{"compound": "α-quartz O2Si", "space_group": "P3_221", "system": "Hf_{Si}-Hf_{Si} pair, charge -1, spin 1/2, about C1 symmetry, nucleus: O with 2 Si at 1.61 to 1.62 Å, 3.57 Å from the atom with the most spin", "method": "HSE06", "isotropic part of the ¹⁷O hyperfine tensor [MHz]": -16.6, "anisotropic ¹⁷O hyperfine coupling constant b (A∥ = a + 2b) [MHz]": -1.21, "quadrupolar coupling constant χ of oxygen-17 [MHz]": -5.25, "nuclear quadrupole coupling asymmetry η": 0.26, "spin density integrated over the atom's Voronoi cell [electrons]": 0.032, "spin-up minus spin-down s occupation in the atom's PAW sphere [electrons]": 0.002}
{"compound": "AlAs", "system": "v_{As}-H_{i} pair, charge 0, C2v symmetry, local vibrational mode: the 3rd highest of 7, a bend or wag of H across its bonds to Al and Al", "method": "r2SCAN", "remark": "the cell may be too small; may depend on the cell's size and k-points", "deuterium isotopic shift Δν in the harmonic approximation (D substituted for the defect H) [1/cm]": -190.5, "H/D wavenumber ratio in the harmonic approximation on deuteration of the defect": 1.386}
{"compound": "the aqueous cleavage of the Si-O bond of Si(NH2)3-OSiH3 (a cluster model of silicon oxynitride) by F⁻ with NH4⁺", "system": "3 further explicit waters, etchant at 1 mol/L, its parts already together, associative path", "method": "r2SCAN-D4/SMD//B3LYP-D4", "remark": "this method missed its lab check", "Gibbs energy ΔG at 25 °C of the third intermediate (an adduct) referenced to infinitely separated reactants [kJ mol⁻¹]": -32.0, "free energy of the Si–O bond-breaking transition state TS4 relative to the isolated reactants at 25 °C [kJ mol⁻¹]": 23.2, "relative free energy of the product complex (PC) at 25 °C, with the sum of the isolated reactants set to zero [kJ mol⁻¹]": -21.0}
{"compound": "reaction Mo(CO)6(g) + 6 SiH2I2(g) → MoSi2(s) + 4 SiHI3(g) + 6 CO(g) + 4 H2(g)", "method": "optB88-vdW//rev-vdW-DF2", "remark": "this method missed its lab check, putting depositions too far uphill", "ΔE_elec of reaction [eV]": 3.62, "reaction Gibbs energy at 200 °C with all gaseous species at partial pressures of 1 bar [eV]": -0.89, "reaction Gibbs energy at 300 °C with all gaseous species at partial pressures of 1 bar [eV]": -1.74, "reaction Gibbs energy at 400 °C with all gaseous species at partial pressures of 1 bar [eV]": -2.58}
{"compound": "H/Si(100)-(2×1) (1 ML, one H per dimer atom)", "system": "surface Si atom (bonded to H and 2 Si, and to O of the adsorbate; level with the adsorbate-free surface's top heavy atom) beside reacted MoOCl4 (split into Cl4Mo (on H) and O (on Si)), at a coverage of 0.85/nm²", "method": "r2SCAN ΔSCF on r2SCAN+rVV10 geometries", "remark": "its lab check passed, but had no case like this; other products may be lower", "BE(Si 2p3/2) relative to E_vac of the surface prior to adsorption (single-line experimental calibration) [eV]": 105.28, "XPS chemical shift of Si 2p3/2 from the substrate component [eV]": 1.43, "Si 2p3/2 initial-state shift vs. the substrate line [eV]": 0.90, "final-state (screening) contribution to the Si 2p3/2 binding energy shift from the substrate line [eV]": 0.53}
{"compound": "GaSb", "space_group": "F-43m", "system": "sulfur on the antimony sublattice at the Sb-core 90° Shockley partial dislocation, Burgers vector 1/6⟨112⟩, line along ⟨110⟩, glide plane (111), core structure: glide set, with the double-period reconstruction, one defect per 17.3 Å of line", "method": "HSE06 on r2SCAN geometries", "remark": "not checked against measurements; includes the potential of a charged line, which depends on the cell; an electronic state is unsure", "-1/-3 charge-state transition energy at the dislocation core, referenced to the bulk valence band edge [eV]": 0.51}
{"compound": "SnF4(001) facet", "system": "reaction Sn(Me2amd)3* + F* → Sn vacancy + SnF(Me2amd)3(g) (Me2amd = N,N'-dimethylacetamidinate) at a top Sn atom (originally bonded to 6 F), 1.65 nm² surface cell", "method": "rev-vdW-DF2//r2SCAN+rVV10", "remark": "not checked against measurements; a state may be metastable", "desorption energy of the volatile etch product [eV]": 4.23}
{"compound": "F-43m 3C-SiC with O impurities filling 6.25% of the Si sites (N_O = 3.0×10²¹ cm⁻³)", "system": "periodically repeated neutral impurities of C_2v symmetry, r2SCAN lattice of the pure host, spin-orbit coupling not included", "method": "r2SCAN", "remark": "not checked against measurements", "computed E − E_VBM of the second-lowest majority-spin impurity band in the gap, band average [eV]": 0.51, "computed bottom of the second-lowest majority-spin impurity band in the gap above the valence band edge [eV]": 0.36, "computed upper band edge of the second-lowest majority-spin defect band in the gap, relative to the valence band top [eV]": 0.70, "band filling of the second-lowest majority-channel impurity band inside the gap [%]": 100, "O site projection of the second-lowest spin-majority in-gap defect band [%]": 22, "projection of the second-lowest majority-spin in-gap impurity band onto the atoms adjacent to O [%]": 44}
{"compound": "GeO2-covered Ge(001)", "system": "mean line of the regular Ge atoms inside the Ge in a stack", "method": "PBEsol on HSE06 geometries", "remark": "one small model of the interface", "standard deviation of per-atom Ge 2p shifts in the initial-state approximation [eV]": 0.04}
{"compound": "w-Zn0.67Mg0.33O with 4.17% Ti and 4.17% compensating vacancies on the cation sublattice", "system": "σ = 0, single SQS configuration, Zn28Mg16Ti2O48", "method": "r2SCAN+rVV10", "effective coordination number of zinc": 4.0, "average first-shell bond length of Zn [Å]": 1.968, "effective coordination number of magnesium": 4.0, "average first-shell bond length of Mg [Å]": 1.967, "effective coordination number of titanium": 4.3, "average first-shell bond length of Ti [Å]": 1.889}
{"compound": "bixbyite In2O3", "system": "point defect Ir_{In}, charge +1, spin 1/2, on the In site with 6 O at a mean 2.18 Å, about Ci symmetry", "method": "r2SCAN on HSE06 geometries", "total net spin on indium atoms [electrons]": 0.02, "total net spin on iridium atoms [electrons]": 0.69, "total net spin on oxygen atoms [electrons]": 0.29}
{"compound": "solid Dy(C11H24N3)(C5H5)2 (C11H24N3 has SMILES CC(C)[N-]C(=NC(C)(C)C)NC(C)C)", "system": "molecular crystal, space group Pbca, Z = 8", "method": "rev-vdW-DF2", "remark": "this method missed its lab check on differences between like compounds; this functional's sublimation energies depend on the pseudopotentials", "electronic sublimation energy (no vibrational corrections) [kJ mol⁻¹]": 139.0, "latent heat of sublimation at 298 K, estimated by subtracting 2RT from the static energy [kJ mol⁻¹]": 134.1, "negative of the intermolecular contribution to the lattice energy (−U_inter) [kJ mol⁻¹]": 143.3, "energy of the gas-phase optimised molecule relative to the isolated molecule in its crystal conformation [kJ mol⁻¹]": -4.3}
{"compound": "Si2N2O (amorphous, surface groups per nm²: 1.7 NH2, 3.4 OH, 3.4 NH)", "system": "etch step (*O)SiF3 + HF(g) + HF(g) → *OH + HF(g) + SiF4(g) (HF breaking the last Si-O back bond, with a second HF as the proton's relay; once the site has reacted with 2 HF; the site also has a dative bond to *NH2), Si site (starting bonds F 1.64, F 1.64, F 1.67, N 1.75, O 1.77 Å) whose 1.77 Å bond is broken, cell area 1.18 nm²", "method": "rev-vdW-DF2//r2SCAN+rVV10", "remark": "not checked against measurements; its edge-sharing tetrahedra may be unusually reactive; one patch of a glass that a learned potential made; one site of one small amorphous model; the reference surface relaxed to a lower form; the surface is metastable, as it has a lower form", "energy of reaction for infinitely separated reactants and products [eV]": -0.32}
{"compound": "low-density amorphous InGaZnO4 (5.24 g/cm³)", "system": "O atom (bonded to 1 In, 1 Ga and 1 Zn; 3.07 Å from the defect) at an O vacancy with one H 2.6 Å away (charge -1; as H on metal; the missing O was bonded to 2 In and 2 Zn; the metals nearest to the vacant site are In at 1.6 Å, In at 2.0 Å, Zn at 2.2 Å, Zn at 2.3 Å and Ga at 3.4 Å)", "method": "LAK on r2SCAN geometries", "remark": "such values missed their lab check; a learned potential made the glass; metals trap two of the electrons, and in HSE06 such forms are almost never as stable as charge +1", "C_Q (e²qQ/h) of ¹⁷O [MHz]": -4.28}
{"compound": "CoSi2", "space_group": "Fm-3m", "system": "point defect F_{i}, with one cobalt atom dislodged from its original site", "method": "RPBE + defect scattering theory", "remark": "not checked against measurements; less reliable, as a host atom has left its site", "dρ_0/dc (c → 0) [μΩ cm per at.%]": 28.1}
{"compound": "reaction Zr(CH3O)(MeCp)2(CH3)* → Zr(cyclo[C(CH3)CHCCHCH])(CH3O)(MeCp)(CH3)* + H* on Al-terminated D023-ZrAl3(110)", "method": "harmonic transition-state theory on RPBE//rev-vdW-DF2", "remark": "the reactant is unbound in this method, so this means little", "log10 of the forward rate coefficient in s⁻¹ at 200 °C": 3.3, "log10 of the forward rate coefficient in s⁻¹ at 300 °C": 5.0, "log10 of the forward rate coefficient in s⁻¹ at 400 °C": 6.2}
{"compound": "out-diffusion of fluorine at the (100) face of molybdenum", "system": "F coverage 1.3 nm⁻², lowest-energy subsurface site (depth ≤ 2.15 Å) → lowest-energy adsorption site", "method": "r2SCAN+rVV10 + harmonic transition-state theory on rescaled rev-vdW-DF2 geometries and vibrations", "remark": "not checked against measurements", "log₁₀[k(200 °C)/s⁻¹]": 9.1, "log₁₀[k(300 °C)/s⁻¹]": 9.6, "log₁₀[k(400 °C)/s⁻¹]": 10.0}
{"compound": "aqueous cleavage of the Ge-F bond of Ge(OH)3-F by F⁻", "system": "3 additional explicit H₂O, etchant at 1 mol L⁻¹, associative reaction path", "method": "DLPNO-CCSD(T)/CBS//B3LYP-D4 plus ωB97M-V/SMD solvation", "remark": "this method missed its lab check; the change with temperature is unreliable", "common logarithm of the transition-state theory (TST) rate per bond per second in 1 molar etchant at 80 °C": 7.2}
{"compound": "thermal ALD of Ir on Ir(100) from Ir(CH2CHCHCH2)Cp, then O2, then H2", "system": "doses: 10 Pa for 2 s then 100 Pa for 10 s then 100 Pa for 10 s, with 5 s purges", "method": "a mean-field microkinetic model on r2SCAN+rVV10//rev-vdW-DF2 (worse than guessing on published processes)", "remark": "this model missed its lab check; the model has no sink for the precursor's carbon, so any that stays limits growth; no sign that the precursor is stable", "highest temperature of the ALD window, scanned from 50 to 400 °C [°C]": 400}
{"compound": "Al3N4Y", "space_group": "Cm", "system": "point defect Bi_{Y}, ordered alloy", "method": "HSE06", "E_ZPL (electron capture, initial charge +2) [eV]": 1.99, "Franck–Condon shift for electron capture at charge +2 [eV]": 0.76, "mean energy of the phonons coupled to electron capture by a center of charge +2 [meV]": 80, "lower limit of the Huang-Rhys parameter for electron capture at q = +2": 9.5, "configuration-coordinate crossing-point barrier for electron capture by the +2 charge state [eV]": 0.49, "PL band maximum ħω_max for radiative capture of a CBM electron in charge state +2 [eV]": 1.23}
{"compound": "anatase O2Ti", "space_group": "I4_1/amd", "system": "point defect Mn_{Ti}, net spin moment: 2 μB for charge +1, 3 μB for charge 0", "method": "HISS", "remark": "the same atoms are lower as another defect; the spin is unsure; may be a broken-symmetry spin state; such barriers missed their lab check, and real ones can be far lower", "ΔE_b for electron capture, q = +1 (classical, from potential energy curves along the configuration coordinate) [eV]": 0.59, "non-radiative electron-capture barrier by Marcus theory, starting from charge state +1 [eV]": 0.48}
{"compound": "amorphous oxide with a metal composition of In:Ga:Zn = 2:1:2", "system": "O atom (bonded to 2 In and 1 Ga; 2.90 Å from the defect) at interstitial H (charge +1; as a hydroxyl; nearest metals In at 2.6 Å, In at 2.7 Å, Ga at 2.7 Å, In at 2.8 Å and In at 3.0 Å)", "method": "r2SCAN", "remark": "not checked against measurements; a learned potential made the glass; without the cell's charged background, about 0.2 eV higher per unit of positive charge; with the core hole its sign may differ", "initial-state O 1s core-level binding energy shift relative to the O average in the defect-free film [eV]": -0.02, "O 1s binding energy shift without final-state effects, relative to the same atom in the absence of the defect [eV]": 0.38}
{"compound": "amorphous La2O3", "system": "reaction La-O + NH3 → La-NH2 + H-O of one molecule with one La-O bond, at one 2.36 Å bond picked as typical, with the attacked La bonded to 6 O, and the leaving O to 4 La at angles of 100°, 120° and 133° to the bond", "method": "rev-vdW-DF2 on r2SCAN+rVV10 geometries", "remark": "the same calculation in r2SCAN+rVV10 missed its lab check on reaction energies; a learned potential made the glass; other bonds change too; the search is unsure in glasses with a metal; the attacked bond doesn't fully break", "energy of reaction from the separated gas molecule and glass, negative when energetically favored [eV]": 0.53}
{"compound": "cubic rocksalt (B1) ZnO with lithium and indium substituting 25% and 25% of the cations, respectively", "system": "σ = 0, single SQS configuration, Zn24Li12In12O48", "method": "r2SCAN+rVV10", "V/N_cation [Å³]": 20.33}